First-principles data

Calculations on MgHgCd2S4 (I-42m) with r2SCAN+rVV10 yield a modulus of rigidity of 16 GPa and a tensile modulus of 45 GPa.
Calculations on Ta3GeC2 (P63/mmc) with DFT (r2SCAN) yield a net spin moment of 0.00 μB per atom.
Calculations on GeSb3S6 (R3) with r2SCAN+rVV10 yield an average volume per atom of 26.9 Å³/atom.
Calculations on CaCo3V4O12 (Im-3) with DFT (r2SCAN) yield a computed E_gap of 0.00 eV.